First-principles data

Calculations on Y4CuIn [P21/m] with r²SCAN yield a ρλ along the worst axis of 50.6 ×10⁻¹⁶ Ω m².

With r²SCAN, we obtain for Mg5Pd6Bi [Cmmm] a ρλ along the worst axis of 14.8 ×10⁻¹⁶ Ω m².

Calculations on Ta6Cr7 [R-3m] with r²SCAN yield a ρλ along the worst axis of 22.3 ×10⁻¹⁶ Ω m².

Calculations on Y3Ni2In4 [P-6] with r²SCAN yield a ρλ along the worst axis of 79.6 ×10⁻¹⁶ Ω m².

Calculations on LaAuIn [P-62m] with r²SCAN yield a ρλ along the worst axis of 44.2 ×10⁻¹⁶ Ω m².

With r²SCAN, we obtain for Mg6Au5As [Immm] a ρλ along the worst axis of 16.5 ×10⁻¹⁶ Ω m².

With r2SCAN+rVV10, we obtain for ZrInBi2 [P4/mmm] a ρλ along the worst axis of 17.3 ×10⁻¹⁶ Ω m².

With r²SCAN, we obtain for Mg3PdAg2 [P-3m1] a ρλ along the worst axis of 9.95 ×10⁻¹⁶ Ω m².

Calculations on RuN2 [Pnnm] with r²SCAN yield a ρλ along the worst axis of 18.5 ×10⁻¹⁶ Ω m².

With r²SCAN, we obtain for LaRuIn [Pnma] a ρλ along the worst axis of 36.8 ×10⁻¹⁶ Ω m².

With r²SCAN, we obtain for Y2PdAg [P4/mmm] a ρλ along the worst axis of 9.99 ×10⁻¹⁶ Ω m².

Calculations on Na2MnScTe4 [P2/m] with r2SCAN+rVV10 yield a ρλ along the worst axis of 168 ×10⁻¹⁶ Ω m² and a degree of spin polarization of the current of 93 %.